First-principles data

clean Mo(110) surface, surface Mo atom (bonded to 10 Mo, and to C and S of the adsorbate; 0.1 Å above the adsorbate-free surface's top heavy atom) beside reacted COS (split into CO (on Mo) and S (on Mo)), coverage = 0.89/nm2 by PBEsol ΔSCF on r2SCAN+rVV10 geometries (remark: its lab check passed, but had no case like this; other products may be lower) → binding energy of the Mo 3d5/2 photoemission line (zero at the Fermi level, calibrated using one measured line) 227.87 eV, Mo 3d5/2 binding energy shift relative to the substrate peak -0.03 eV